Calculated properties

Cl substituting for Si at the coincidence interface of C54 TiSi2(001) with Si-terminated 3C-SiC(111), solute density one per 0.59 nm², 3:7 coincidence cell, 10.7° rotation, SiC strained by 1.6% and 1%, cell setting with a shortest and c longest by r²SCAN (remark: not checked against measurements; an idealized interface, with no sites tried inside the SiC) => ΔEFS of a substitutional solute, bulk TiSi2 site to TiSi2 fracture surface (negative if bound) -3.56 eV